Calculated properties

Crystal  Space group  System  Theory  Remark  Result
trigonal MgCl2 (0001)/hexagonal CaTa4O11 (11-20) junction  -  -  r2SCAN+rVV10  -  shortest interfacial contact distance 2.75 Å; interfacial dipole shift -1.70 eV
Ta/Ga2AsP (110) metal-semiconductor junction  -  -  r2SCAN with HSE06 band edges  this method failed a lab check: a barrier's change between two contacts on one III–V crystal; this method failed a lab check: a barrier's change between two nitrides or other such compounds on Si or Ge  n-type barrier height 1.39 eV; p-type barrier height 0.415 eV
hexagonal CdS (10-10)/tetragonal LaOBr (001) junction  -  -  r2SCAN+rVV10  -  ideal work of separation (W_sep) 0.278 J/m^2; shortest interfacial contact distance 3.44 Å; interfacial dipole shift 0.0336 eV
Ta/CdSe (10-10) metal-semiconductor junction  -  -  DFT-r2SCAN  -  interface energy E_int 0.294 J/m^2
rock-salt MgO (100) deposited on hexagonal Sc2O2S (0001)  -  -  r2SCAN+rVV10 with HSE06 band edges  -  valence band offset (MgO relative to Sc2O2S) -1.20 eV; conduction band offset (MgO relative to Sc2O2S) 2.25 eV
bilayer with PbFI on top of MoO3  -  -  r2SCAN+rVV10  unreliable, as it has next to no gap  E_bind 7.53 meV Å⁻²; interlayer spacing 3.22 Å; dipole-induced potential step at the interface -0.365 eV
BaC6  P63/mmc  partner: Mg(0001)  r2SCAN+rVV10  -  adhesion energy per unit area on Mg(0001) calculated with r2SCAN+rVV10 1.03 J/m^2
cubic BaSe (100) deposited on orthorhombic GeS (001)  -  -  r2SCAN+rVV10 with HSE06 band edges  -  valence band offset (BaSe relative to GeS) -0.498 eV; conduction band offset (BaSe relative to GeS) 0.481 eV
stannite Ag2ZnSnS4 (001) deposited on TiO2 (112) [I41/amd]  -  -  r2SCAN+rVV10 with HSE06 band edges  -  valence band offset (Ag2ZnSnS4 relative to TiO2) 2.87 eV; conduction band offset (Ag2ZnSnS4 relative to TiO2) 0.599 eV
orthorhombic ZnGeN2 (100)/SiC (111)B [F-43m] junction  -  -  r2SCAN+rVV10  -  shortest interfacial contact distance 1.57 Å
cubic GaSb (110)/half-Heusler NbFeSb (110) junction  -  -  r2SCAN+rVV10  -  ideal work of separation (W_sep) 2.45 J/m^2; shortest interfacial contact distance 2.51 Å; interfacial dipole shift -0.117 eV
Fm-3m BaF2(111) on F-43m ZnTe(111)B, fit 2  -  -  r2SCAN+rVV10  -  shortest interfacial contact distance 1.95 Å